{"compound": "amorphous InGaZnO4 of low density (4.75 g/cm³)", "system": "In atom (bonded to 4 O at 2.05 to 2.07 Å), defect-free, quenched sample 2", "method": "r2SCAN", "remark": "such values missed their lab check, which had only other elements; a learned potential made the glass", "C_Q(¹¹⁵In) [MHz]": 126, "EFG tensor asymmetry": 0.84}